DFT results

| Crystal | Space group | Functional | Net moment [μB/atom] |
|---|---|---|---|
| Cu2BeSiSe4 | I-42m | r2SCAN meta-GGA | 0.0 |
| UO2(SO4) | P4122 | r2SCAN meta-GGA | 0.0 |
| TaSbAs | C2/m | r2SCAN meta-GGA | 0.0 |
| Ag3CuBr4 | Pm-3m | r²SCAN+rVV10 | 0.0 |
| CePdN | P4/nmm | r2SCAN meta-GGA | 0.0 |
| Mg3Ge | Fm-3m | r2SCAN meta-GGA | 0.0 |
| RbCuSe | Cmcm | HSE06 hybrid DFT | 0.0 |
| PdSn | Pnma | r²SCAN+rVV10 | 0.0 |
| rutile TaO2 | P42/mnm | r²SCAN+rVV10 | 0.0 |
| TlNbCl6 | C2/c | r²SCAN+rVV10 | 0.0 |
| LiCuAl | P3m1 | r2SCAN meta-GGA | 0.0 |
| NbO2F | Pma2 | r2SCAN meta-GGA | 0.0 |
| Ca3Sb2I6 | R-3m | optB86b-vdW | 0.0 |
| Al2SnSb2 | Pnma | HSE06+D3 | 0.0 |
| Ni3SnN | Pm-3m | r2SCAN meta-GGA | 0.0 |
| Zr3ReIn2 | P4/mmm | r2SCAN meta-GGA | 0.0 |